Task: estimate the HSE06@PBE result for a 2D sheet of GeSb2SeTe3 (R3m) (1L).
Answer: calculated minimum vertical band gap 1.225 eV

Q: What does MACE-MPA-0 (machine-learned potential) give for the (110) facet of Li3In (Fm-3m) (slab thickness = 7.0 Å)?
A: The surface energy γ is 0.6 J/m^2.

Task: estimate the vdW-DF-cx result for CaCu5 (P6/mmm).
Answer: density of states within about 0.4 eV of the Fermi energy 0.391 states/eV per atom

Q: What does PBE0@PBE give for a (100) film of CsNa2BO3 (about 9 Å thick, with Se for the outermost O)?
A: The ionization potential is 4.6 eV.